Calculated properties

phosphorus vacancy near the heterointerface of pseudomorphic In<sub>0.5</sub>Ga<sub>0.5</sub>As grown on InP(001), d = 5.2 Å from interface 1 into InP, NN: 4 In
functional: r2SCAN meta-GGA
remark: one site in one model; shallow levels aren't counted
stable charge state across the In<sub>0.5</sub>Ga<sub>0.5</sub>As band gap: 1 e